DFT results

crystal	symmetry	theory	magnetic moment per atom [μ_B/atom]
TiNbC2	I41/amd	DFT (r2SCAN)	0.00
tsumoite (bismuth monotelluride)	-	optB86b-vdW	0.00